## AlIn₂Ga₃P₆ (space group Cm)
DFT (PBEsol) results
energy of mixing ΔE_mix (reference states: InGaP₂ and AlGaP₂, both in space group Cm): 10.37 meV atom⁻¹
directional harmonic mean hole mass ⟨1/mh*⟩⁻¹: 0.214 mₑ